Formula, Space group, System, Theory, Remark, Result
NiPtSi2, "P4mm, no. 99", -, GGA-PBE, "doubtful: the average over energy may be far from the value at the Fermi level itself, and can even change the other way", density of states within about 0.4 eV of the Fermi energy 0.245 states/eV per atom
AsNbS4, "Cm, no. 8", "free-standing 2D crystal, 1 monolayer", PBE+D3(BJ), -, calculated band gap 0.0 eV
Mo2W(001) slab, "Fmmm, no. 69", 20.0 Å thick film, LDA, doubtful: it includes the strain energy of another functional's geometry, surface energy 3.3 J/m²
Ag2GeS3(010) slab, "Cmc21, no. 36", 10.6 Å thick film, HSE06@PBE, -, valence band maximum below the vacuum level 6.4 eV